DFT results

[r²SCAN] Ba₂SrHfTi₂O₉ in Cmmm: crystallographic density D_x = 6.596 g/cm³, avg. NN distance r_NN = 2.148 Å, cell length a = 5.697 Å, cell parameter along the b axis = 17.06 Å, unit-cell parameter c = 4.044 Å, average distance from Ti to its 6 nearest neighbors = 1.996 Å
[PBEsol] Mg₃AsP in Cmme: crystallographic density D_x = 2.655 g/cm³, avg. NN distance r_NN = 2.605 Å, cell length a = 8.465 Å, cell parameter along the b axis = 8.705 Å, unit-cell parameter c = 6.070 Å, average distance from P to its 6 nearest neighbors = 2.595 Å
[PBEsol] In₄GaAs₅ in Imm2: crystallographic density D_x = 5.555 g/cm³, avg. NN distance r_NN = 2.565 Å, cell length a = 4.250 Å, cell parameter along the b axis = 21.23 Å, unit-cell parameter c = 5.989 Å, average distance from As to its 4 nearest neighbors = 2.600 Å
[PBE] Pb₈SnSiGe₂ in I4/mmm: crystallographic density D_x = 8.407 g/cm³, avg. NN distance r_NN = 3.101 Å, cell length a = 7.357 Å, unit-cell parameter c = 14.23 Å, average distance from Si to its 8 nearest neighbors = 3.075 Å, average distance from Sn to its 8 nearest neighbors = 3.237 Å
[PBEsol] Ti₇CrCN₃ in C2: crystallographic density D_x = 5.030 g/cm³, avg. NN distance r_NN = 2.000 Å, cell length a = 5.789 Å, cell parameter along the b axis = 8.680 Å, unit-cell parameter c = 5.799 Å, angle between the a and c axes of the conventional cell = 91.95 deg
[r²SCAN] BAlIn2Sb2As2 in Amm2: crystallographic density D_x = 5.291 g/cm³, avg. NN distance r_NN = 2.430 Å, cell length a = 4.180 Å, cell parameter along the b axis = 8.243 Å, unit-cell parameter c = 12.04 Å, average distance from Al to its 4 nearest neighbors = 2.556 Å
[PBEsol] Ta₃TiZn₂Si₂ in Fmm2: crystallographic density D_x = 10.70 g/cm³, avg. NN distance r_NN = 2.745 Å, cell length a = 5.576 Å, cell parameter along the b axis = 7.765 Å, unit-cell parameter c = 11.15 Å, average distance from Ti to its 12 nearest neighbors = 2.765 Å
[PBE] AlGa3As4 in Pm-3m: crystallographic density D_x = 5.739 g/cm³, avg. NN distance r_NN = 2.686 Å, cell length a = 5.372 Å, average distance from Al to its 6 nearest neighbors = 2.686 Å, average distance from Ga to its 6 nearest neighbors = 2.686 Å
[PBE+D3(BJ)] Ta₂Te₃S in P3m1: crystallographic density D_x = 9.056 g/cm³, avg. NN distance r_NN = 2.685 Å, cell length a = 3.545 Å, unit-cell parameter c = 13.09 Å, average distance from Te to its 3 nearest neighbors = 2.788 Å
[PBEsol] TiNbCoRu in Imma: crystallographic density D_x = 8.783 g/cm³, avg. NN distance r_NN = 2.643 Å, cell length a = 6.100 Å, cell parameter along the b axis = 6.105 Å, unit-cell parameter c = 6.108 Å, average distance from Ru to its 8 nearest neighbors = 2.643 Å
[PBEsol] NiPd₃GeSi₃ in Pm: crystallographic density D_x = 7.814 g/cm³, avg. NN distance r_NN = 2.384 Å, cell length a = 5.506 Å, cell parameter along the b axis = 3.436 Å, unit-cell parameter c = 6.009 Å, angle between the a and c axes of the conventional cell = 90.25 deg
[PBE] AlInP2 in P-4m2: crystallographic density D_x = 3.614 g/cm³, avg. NN distance r_NN = 2.442 Å, average distance from In to its 4 nearest neighbors = 2.554 Å, average distance from Al to its 4 nearest neighbors = 2.405 Å
[PBEsol] InGa₃O₆ in R3: crystallographic density D_x = 6.706 g/cm³, avg. NN distance r_NN = 1.955 Å, cell length a = 5.130 Å, unit-cell parameter c = 13.69 Å, average distance from Ga to its 6 nearest neighbors = 2.014 Å
[PBEsol] HfSiO₄ (hafnium silicate) in P2: crystallographic density D_x = 4.549 g/cm³, avg. NN distance r_NN = 1.709 Å, cell length a = 5.580 Å, cell parameter along the b axis = 5.762 Å, unit-cell parameter c = 9.345 Å, angle between the a and c axes of the conventional cell = 99.55 deg [lab value: HfSiO4 (tetragonal, I41/amd): density = 7 g/cm³ (298 K)]
[r²SCAN] Mg₃CdCu₈ in P4̄m2: crystallographic density D_x = 6.807 g/cm³, avg. NN distance r_NN = 2.594 Å, cell length a = 4.936 Å, unit-cell parameter c = 6.946 Å, average distance from Mg to its 16 nearest neighbors = 2.920 Å, average distance from Cd to its 16 nearest neighbors = 2.925 Å
[PBEsol] NiAg3 in Pm-3m: crystallographic density D_x = 10.55 g/cm³, avg. NN distance r_NN = 2.771 Å, cell length a = 3.919 Å, average distance from Ni to its 12 nearest neighbors = 2.771 Å, average distance from Ag to its 12 nearest neighbors = 2.771 Å
[PBE] InGaScAlO₆ in R3: crystallographic density D_x = 5.344 g/cm³, avg. NN distance r_NN = 1.984 Å, cell length a = 5.221 Å, unit-cell parameter c = 13.92 Å, average distance from Al to its 6 nearest neighbors = 1.961 Å, average distance from Sc to its 6 nearest neighbors = 2.132 Å
[PBE] Ta₂AsP in Pc: crystallographic density D_x = 11.61 g/cm³, avg. NN distance r_NN = 2.561 Å, cell length a = 4.813 Å, cell parameter along the b axis = 4.812 Å, unit-cell parameter c = 6.260 Å, angle between the a and c axes of the conventional cell = 112.6 deg
[LDA] Hf₃Ti₂MoN₆ in P6̄2m: crystallographic density D_x = 11.11 g/cm³, avg. NN distance r_NN = 2.148 Å, cell length a = 5.143 Å, unit-cell parameter c = 5.293 Å, average distance from Ti to its 6 nearest neighbors = 2.132 Å, average distance from Mo to its 6 nearest neighbors = 2.142 Å
[r²SCAN] SiGe₃O₈ in C2: crystallographic density D_x = 3.562 g/cm³, avg. NN distance r_NN = 1.691 Å, cell length a = 7.050 Å, cell parameter along the b axis = 7.043 Å, unit-cell parameter c = 7.022 Å, angle between the a and c axes of the conventional cell = 90.03 deg
[r²SCAN] BaPd₂BiAs in P4mm: crystallographic density D_x = 8.391 g/cm³, avg. NN distance r_NN = 2.784 Å, average distance from As to its 6 nearest neighbors = 2.742 Å, average distance from Bi to its 6 nearest neighbors = 2.919 Å
[PBEsol] EuAg₅ in P6/mmm: crystallographic density D_x = 9.422 g/cm³, avg. NN distance r_NN = 2.849 Å, cell length a = 5.535 Å, unit-cell parameter c = 4.593 Å, average distance from Ag to its 6 nearest neighbors = 2.785 Å [lab value: a = 5.62, c = 4.644 Å (CaCu5 type, powder)]
[r²SCAN] In₄Ga₄As₇P in Pm: crystallographic density D_x = 5.341 g/cm³, avg. NN distance r_NN = 2.493 Å, cell length a = 10.15 Å, cell parameter along the b axis = 4.135 Å, unit-cell parameter c = 10.16 Å, angle between the a and c axes of the conventional cell = 109.5 deg
[r²SCAN] SnPbSi2Ge4 in I-4: crystallographic density D_x = 5.543 g/cm³, avg. NN distance r_NN = 2.477 Å, cell length a = 5.883 Å, unit-cell parameter c = 11.64 Å, average distance from Sn to its 4 nearest neighbors = 2.650 Å, average distance from Pb to its 4 nearest neighbors = 2.706 Å
[r²SCAN] Sn₂TeS in P4/mmm: crystallographic density D_x = 5.756 g/cm³, avg. NN distance r_NN = 3.056 Å, average distance from Te to its 6 nearest neighbors = 3.059 Å, average distance from S to its 6 nearest neighbors = 3.059 Å
[PBEsol] NaLiTaNbO₆ in C2: crystallographic density D_x = 5.149 g/cm³, avg. NN distance r_NN = 1.993 Å, cell length a = 5.122 Å, cell parameter along the b axis = 9.657 Å, unit-cell parameter c = 5.286 Å, angle between the a and c axes of the conventional cell = 99.58 deg
[r²SCAN] Ta2Nb4O15 in Cm: crystallographic density D_x = 5.980 g/cm³, cell length a = 12.65 Å, cell parameter along the b axis = 7.036 Å, unit-cell parameter c = 7.157 Å, angle between the a and c axes of the conventional cell = 121.9 deg, average distance from Ta to its 5 nearest neighbors = 1.997 Å
[PBEsol] Al6AsP5 in Cm: crystallographic density D_x = 2.599 g/cm³, avg. NN distance r_NN = 2.374 Å, cell length a = 6.741 Å, cell parameter along the b axis = 11.68 Å, unit-cell parameter c = 6.741 Å, angle between the a and c axes of the conventional cell = 109.5 deg
[PBE] MnCdV₂O₇ in C2: crystallographic density D_x = 4.224 g/cm³, avg. NN distance r_NN = 1.801 Å, cell length a = 7.013 Å, cell parameter along the b axis = 8.822 Å, unit-cell parameter c = 4.997 Å, angle between the a and c axes of the conventional cell = 104.2 deg
[PBEsol] Ag₄SO in P4̄3m: crystallographic density D_x = 6.370 g/cm³, avg. NN distance r_NN = 2.090 Å, average distance from O to its 4 nearest neighbors = 2.052 Å, average distance from S to its 4 nearest neighbors = 2.278 Å
[PBE] LiInAg₆O₄ in R3̄m: crystallographic density D_x = 6.184 g/cm³, avg. NN distance r_NN = 2.051 Å, cell length a = 6.814 Å, unit-cell parameter c = 16.69 Å, average distance from Li to its 2 nearest neighbors = 1.897 Å, average distance from In to its 2 nearest neighbors = 2.228 Å
[r2SCAN+D3(BJ)] TaW₂ZrSeS₇ in Pm: crystallographic density D_x = 6.630 g/cm³, avg. NN distance r_NN = 2.444 Å, cell length a = 5.776 Å, cell parameter along the b axis = 3.300 Å, unit-cell parameter c = 12.40 Å, angle between the a and c axes of the conventional cell = 90.29 deg